DFT results

Formula & Symmetry & System & Method & ⟨d(C–Al)⟩ over 3 Al neighbors of the defect C [Å] & net spin magnetic moment [μ_B] \\
\hline
α-Al₂O₃ & R3̄c, no. 167 & C-Cu pair (C_O–Cuᵢ), charge 0, C1 symmetry & r2SCAN & 1.920 & 1 \\